DFT results

dielectric-dependent range-separated hybrid r2SCAN predicts that the Hf_W-V_S defect pair in a free-standing 2H-WS$_{2}$ monolayer has a charge state with the lowest formation energy at midgap E$_{F}$ of -1 e, a most positive stable charge state of 1 e and a lower end of the range of stable charges of -2 e. r2SCAN+rVV10 gives Pt-site Re in free-standing 1T-PtSe$_{2}$ single layer a charge state with the lowest formation energy at midgap E$_{F}$ of 0.00 e. rev-vdW-DF2 predicts that Cd on Sn's site in free-standing monolayer 1T-SnS2 has a charge state with the lowest formation energy at midgap E$_{F}$ of 0.00 e. dielectric-dependent range-separated hybrid r2SCAN gives freestanding 1T-HfS$_{2}$ monolayer with one K adatom a charge state with the lowest formation energy at midgap E$_{F}$ of 1 e, a most positive stable charge state of 1 e and a lower end of the range of stable charges of 0.00 e. HSE06 predicts that O_i (intralayer) in free-standing monolayer 2H-MoSe$_{2}$ has a charge state with the lowest formation energy at midgap E$_{F}$ of 0.00 e and an only stable charge state q of 0.00 e. dielectric-dependent range-separated hybrid r2SCAN predicts that P on Te's site in free-standing monolayer 2H-WTe2 has a charge state with the lowest formation energy at midgap E$_{F}$ of -1 e, a most positive stable charge state of 1 e and a lower end of the range of stable charges of -1 e. dielectric-dependent range-separated hybrid r2SCAN gives free-standing 2H-phase MoTe$_{2}$ monolayer with one Te atom replaced by CH (remark: a charge is only barely stable) a charge state with the lowest formation energy at midgap E$_{F}$ of -1 e, a most positive stable charge state of 1 e and a lower end of the range of stable charges of -1 e. dielectric-dependent range-separated hybrid r2SCAN predicts that freestanding 1T-ZrS$_{2}$ monolayer with one H adatom has a charge state with the lowest formation energy at midgap E$_{F}$ of 1 e, a most positive stable charge state of 1 e and a lower end of the range of stable charges of -1 e. rev-vdW-DF2 predicts that O substitutional at the Se site of freestanding single-layer 2H-WSe$_{2}$ has a charge state with the lowest formation energy at midgap E$_{F}$ of 0.00 e. dielectric-dependent range-separated hybrid r2SCAN predicts that Ga-for-N substitution in a suspended h-BN monolayer (remark: a further charge may be stable) has a charge state with the lowest formation energy at midgap E$_{F}$ of 0.00 e, a most positive stable charge state of 1 e and a lower end of the range of stable charges of -1 e. HSE06 predicts that F on Se's site in free-standing monolayer InSe has a charge state with the lowest formation energy at midgap E$_{F}$ of 1 e, a most positive stable charge state of 1 e and a lower end of the range of stable charges of -1 e. dielectric-dependent range-separated hybrid r2SCAN predicts that I substitutional at the S site of freestanding single-layer 2H-MoS$_{2}$ (remark: a further charge may be stable) has a charge state with the lowest formation energy at midgap E$_{F}$ of 1 e, a most positive stable charge state of 1 e and a lower end of the range of stable charges of -1 e. HSE06 predicts that an in-plane Se divacancy in free-standing monolayer GaSe has a charge state with the lowest formation energy at midgap E$_{F}$ of 0.00 e, a most positive stable charge state of 2 e and a lower end of the range of stable charges of -2 e. HSE06 gives Au adatom, Se side, on free-standing monolayer Janus 2H-MoSSe a charge state with the lowest formation energy at midgap E$_{F}$ of 0.00 e, a most positive stable charge state of 1 e and a lower end of the range of stable charges of -1 e. rev-vdW-DF2 predicts that C_S defect in a free-standing GaS monolayer has a charge state with the lowest formation energy at midgap E$_{F}$ of 0.00 e.